Computed values

DFT-PBE run on AlBN₂ (#156) finished: single-crystal elastic constant C33 = 656.2 GPa, single-crystal elastic constant C44 = 116.0 GPa, isotropic Poisson ratio (VRH) = 0.255, hardness (Vickers, empirical estimate) = 21.56 GPa, aggregate compressional wave velocity VP = 11.50 km/s, polycrystalline shear wave velocity = 6.594 km/s
PET-OMAD-S (machine-learned potential) run on Pb₂CGe (#160) finished: single-crystal elastic constant C44 = 19.63 GPa
PET-OMat-S (machine-learned potential) run on Li₄NCl (#166) finished: bulk modulus B = 40 GPa
DFT-PBE run on SnBi₂CaO₆ (#148), -1.5% biaxial strain in the (0001) plane finished: electron effective mass = 0.55 mₑ